CdSn2S3 (Imm2), neutral sulfur monovacancy (4-fold site), calculated in a cell of 30 atoms by DD-PBE0 => theoretical max. energy gap near E_F 1.207 eV, theoretical E_gap (HOMO-LUMO) 1.207 eV
In2GaP2As (Cm), neutral P vacancy (site 1 of 4), 36-atom cell by PBEsol (remark: doubtful: it relaxed to a cell whose proportions differ from the given one's by over 8%) => theoretical max. energy gap near E_F 0.415 eV, theoretical E_gap (HOMO-LUMO) 0.000 eV